Task: estimate the harmonic transition-state theory on RPBE//rev-vdW-DF2 result for the dissociation of adsorbed Ru(OH) into adsorbed RuO and H on Ru(0001).
Answer: log10 of the forward rate constant in s⁻¹ (200 °C) -2.9, log10 of the forward rate constant in s⁻¹ (300 °C) -0.3, log10 of the forward rate constant in s⁻¹ (400 °C) 1.5 and log10 of the backward rate constant in s⁻¹ (300 °C, per site at unit coverages) 0.8

Task: estimate the harmonic transition-state theory on RPBE//rev-vdW-DF2 result for the surface reaction CH₃C(CH₂)N* + O* ⟶ CH₃C(CH)N* + OH* on the Mo(110) slab.
Answer: log10 of the forward rate constant in s⁻¹ (200 °C, per site at unit coverages) -0.1, log10 of the forward rate constant in s⁻¹ (300 °C, per site at unit coverages) 2.2, log10 of the forward rate constant in s⁻¹ (400 °C, per site at unit coverages) 3.8 and log10 of the backward rate constant in s⁻¹ (300 °C, per site at unit coverages) 8.2

Q: What does harmonic transition-state theory on optB88-vdW//rev-vdW-DF2 give for the surface reaction CH₃CH(CH₃)NC(CH₃)(O)NCH(CH₃)CH₃* + O* ⟶ CH₃CH(CH₃)NC(CH₃)(O)NC(CH₃)CH₃* + OH* on the Co(0001) slab (remark: the same calculation in rev-vdW-DF2 missed its lab check on barriers)?
A: The log10 of the forward rate constant in s⁻¹ (200 °C, per site at unit coverages) is -0.7, the log10 of the forward rate constant in s⁻¹ (300 °C, per site at unit coverages) is 1.6, the log10 of the forward rate constant in s⁻¹ (400 °C, per site at unit coverages) is 3.3 and the log10 of the backward rate constant in s⁻¹ (300 °C, per site at unit coverages) is 0.3.

Q: What does harmonic transition-state theory on RPBE//rev-vdW-DF2 give for the reaction hfac* + H2O* → Hhfac* + OH* on Ir(211) (Hhfac: hexafluoroacetylacetone (enol), hfac: hexafluoroacetylacetonate)?
A: The log10 of the forward rate constant in s⁻¹ (200 °C, per site at unit coverages) is 4.1, the log10 of the forward rate constant in s⁻¹ (300 °C, per site at unit coverages) is 5.3, the log10 of the forward rate constant in s⁻¹ (400 °C, per site at unit coverages) is 6.1 and the log10 of the backward rate constant in s⁻¹ (300 °C, per site at unit coverages) is 6.2.